Simulation summary

Calculations on the 99Ru Mössbauer spectrum of Sr6InRu2O12 [C2/m] with r2SCAN yield an isomer shift at Ru nuclei with respect to a metallic Ru absorber of -0.10 mm/s, an eQV_zz(Ru) of 0.37 mm/s, a ruthenium electric field gradient (Vzz) of 4.74 ×10²¹ V/m² and an electric field gradient asymmetry η at the ruthenium nucleus of 0.54.

Calculations on the 99Ru Mössbauer spectrum of Cs2AgRuCl6 [Fm-3m] with r2SCAN+rVV10 yield an isomer shift at Ru nuclei with respect to a metallic Ru absorber of -0.71 mm/s, an eQV_zz(Ru) of 1.36 mm/s, a ruthenium electric field gradient (Vzz) of 17.6 ×10²¹ V/m² and an electric field gradient asymmetry η at the ruthenium nucleus of 0.00.

With r2SCAN, we obtain for the Mössbauer hyperfine parameters of 99Ru in YFeRuP2 [#119] an isomer shift at Ru nuclei with respect to a metallic Ru absorber of -0.31 mm/s, an eQV_zz(Ru) of 0.09 mm/s, a ruthenium electric field gradient (Vzz) of 1.17 ×10²¹ V/m² and an electric field gradient asymmetry η at the ruthenium nucleus of 0.00.

With r2SCAN, we obtain for the Mössbauer hyperfine parameters of 99Ru in NaMgRuCl6 [#163] an isomer shift at Ru nuclei with respect to a metallic Ru absorber of -0.66 mm/s, an eQV_zz(Ru) of 1.42 mm/s, a ruthenium electric field gradient (Vzz) of 18.3 ×10²¹ V/m² and an electric field gradient asymmetry η at the ruthenium nucleus of 0.03.

With r2SCAN, we obtain for the Mössbauer hyperfine parameters of 99Ru in NiRuP [#216] an isomer shift at Ru nuclei with respect to a metallic Ru absorber of -0.38 mm/s and an eQV_zz(Ru) of 0.00 mm/s.

With r2SCAN, we obtain for the Mössbauer hyperfine parameters of 99Ru in BaLa2YRu [#123] an isomer shift at Ru nuclei with respect to a metallic Ru absorber of 0.21 mm/s, an eQV_zz(Ru) of -0.46 mm/s, a ruthenium electric field gradient (Vzz) of -5.97 ×10²¹ V/m² and an electric field gradient asymmetry η at the ruthenium nucleus of 0.00.

Calculations on the Mössbauer hyperfine parameters of 99Ru in LaRu2Zn2C [#123] with r2SCAN yield an isomer shift at Ru nuclei with respect to a metallic Ru absorber of -0.32 mm/s, an eQV_zz(Ru) of 0.68 mm/s, a ruthenium electric field gradient (Vzz) of 8.80 ×10²¹ V/m² and an electric field gradient asymmetry η at the ruthenium nucleus of 0.43.

With r2SCAN, we obtain for the Mössbauer hyperfine parameters of 99Ru in ZrRuRhGa [#216] an isomer shift at Ru nuclei with respect to a metallic Ru absorber of -0.51 mm/s and an eQV_zz(Ru) of 0.00 mm/s.